Simulation summary

r2SCAN gives S substituting for F (3-fold site) in LiSr3Be3B3O9F4 [R3m] (1 in 8) a substitution energy of 7.41 eV. HSE06 gives the point defect Rh_Ti in TiCoSi [No. 157] (1 in every 9 substituted) a substitution energy of 0.36 eV. MACE-MPA-0 (machine-learned potential) gives the point defect Zn_Ga in Ag2GaGeTe4 [No. 82] (1 in every 4 substituted) a substitution energy of -0.27 eV. MS-PBEl gives Ag substituting for Pd (5-fold site) in La2Pd3InSi4 [P-4m2] (1 in 12) (remark: doubtful: it includes the strain energy of another functional's geometry) a substitution energy of 1.79 eV. LDA predicts that Mo substituting for Nb in NbCu2 [P6/mmm] (1 in 12) (remark: doubtful: it includes the strain energy of another functional's geometry) has a substitution energy of 0.85 eV. HSE06 gives the point defect Hf_Zr in ZrCu2Sn [No. 194] (1 in every 8 substituted) a substitution energy of 0.37 eV. r²SCAN+rVV10 predicts that the point defect Mg_In in LaNi2In [No. 51] (1 in every 8 substituted) has a substitution energy of 0.72 eV. SG4 gives the point defect Rh_Mo in MoP2 [No. 36] (1 in every 12 substituted) (remark: doubtful: it includes the strain energy of another functional's geometry) a substitution energy of 1.19 eV. PBEsol gives the point defect Nb_Sc (next to 4 Ga, 3 Pd and 1 Rh) in Sc4RhPdGa2 [No. 166] (1 in every 16 substituted) a substitution energy of 1.27 eV. MACE-MPA-0 (machine-learned potential) gives Cd substituting for Cu in La8CoCu2 [C2/m] (1 in 6) (remark: doubtful: it relaxed to a cell whose proportions differ from the given one's by over 8%) a substitution energy of -0.09 eV. PBEsol gives the point defect In_Mg in MgYAu2 [No. 225] (1 in every 8 substituted) a substitution energy of 0.09 eV. PBEsol predicts that the point defect In_Al in YAlGeO5 [No. 55] (1 in every 4 substituted) has a substitution energy of 5.09 eV.